Computed values

Zr8AlIn (P4/m); HSE; v_L (polycrystal): 4.850 km/s; polycrystalline transverse sound velocity: 2.590 km/s; Debye temperature from elastic constants: 306.2 K
LiZrRuP (F-43m); PET-OMAD-S (machine-learned potential); v_L (polycrystal): 5.737 km/s; polycrystalline transverse sound velocity: 2.776 km/s; Debye temperature from elastic constants: 386.6 K